| Compound | Symmetry | Case | Functional | Adsorption energy of H by RPBE [eV] | Adsorption energy of OH by RPBE [eV] | Adsorption energy of H less that of OH by RPBE [eV] |
|---|---|---|---|---|---|---|
| RhSn₂ | I4/mcm, no. 140 | (110)-oriented surface | RPBE | 0.00 | 0.29 | -0.29 |